Calculated properties

- ordered In0.25Al0.75P in Amm2, No. 38, (100) in-plane biaxial strain of -2%: DFT-PBEsol (remark: without LO-TO splitting) highest phonon wavenumber at q = 0 (without LO–TO splitting) 451 cm⁻¹
- As4Ga7Sb3 in R3, No. 146, using the In7As4Sb3 cell parameters: DFT (r2SCAN) elastic constant C44 25.80 GPa, Poisson's ratio from the Hill-averaged bulk and shear moduli 0.004, isotropic aggregate V_P 3.540 km s⁻¹, transverse elastic wave velocity in the polycrystal 2.498 km s⁻¹, Θ_D (elastic) 256.1 K